Calculations on a surface N atom (bonded to 3 Al, and to Hf of the adsorbate; 0.1 Å above the adsorbate-free surface's top heavy atom) beside adsorbed HfCp(NMe2)3 (with a ligand detached from its metal) on bare AlN(10-10) (coverage 0.59 per nm²) with HSE06 ΔSCF on r²SCAN+rVV10 geometries (remark: its lab check passed, but had no case like this; partly dissociated, with a bond stretched by over 18%; at best metastable, as a reacted form is lower) yield a N 1s relative binding energy (substrate line set to zero) of -0.30 eV.